Calculated properties

According to PBEsol, MgSc3Ni2 (space group P4/mmm) has an electronic DOS in a window of about ±0.2 eV centered on the Fermi energy of 0.751 states/eV per atom.

According to r2SCAN, CoIr₃Si₂(110) surface (space group Pmc2₁) (3.5 Å thick) has an electronic DOS in a window of about ±0.2 eV centered on the Fermi energy of 0.866 states/eV per atom, a spin polarization near EF of -7.41 % and a maximum atom-resolved spin moment of 1.960 μB.